DFT results

Task: estimate the r2SCAN+D3 result for Al2Mo3O12 (P21/c) (remark: D3 may have made this false; of the electrons alone, at long wavelengths).
Answer: refractive index 1.77 and birefringence 0.0213

Task: estimate the r2SCAN0 result for Li3BO3 (P21/c) (remark: of the electrons alone, at long wavelengths).
Answer: refractive index 1.56 and birefringence 0.0619

Task: estimate the PBE0 result for monoclinic bismuth iron molybdate (remark: of the electrons alone, at long wavelengths).
Answer: refractive index 2.21 and birefringence 0.0965

Q: What does PBEsol+U give for cubic EuF₂ (europium(II) fluoride) (Fm3̄m) (remark: of the electrons alone, at long wavelengths, on the crystal relaxed again in that)?
A: The refractive index is 1.58.
As measured, it has a refractive index of 1.555 (fluorite).

Task: estimate the revPBE+D3 result for NaCl (sodium chloride) (remark: of the electrons alone, at long wavelengths).
Answer: refractive index 1.58 and birefringence 0.000
Measurements on it find a refractive index of 1.54 (visible).

Q: What does r2SCANh give for CaTa4O11 (P6322) (remark: of the electrons alone, at long wavelengths)?
A: The refractive index is 2.11 and the birefringence is 0.0578.

Q: What does r2SCANh give for Ca3Ga3TaSi2O14 (P321) (remark: of the electrons alone, at long wavelengths)?
A: The refractive index is 1.78 and the birefringence is 0.0613.

Q: What does HSE06+D3 give for t-zirconia (remark: of the electrons alone, at long wavelengths)?
A: The refractive index is 2.18 and the birefringence is 0.0881.
In the lab, ZrO2 (baddeleyite, P21/c) shows a size of the birefringence of 0.07 (greatest minus least index). In the lab, ZrO2 (tetragonal, P42/nmc) shows a refractive index of 2.05 (film, visible region, approximate).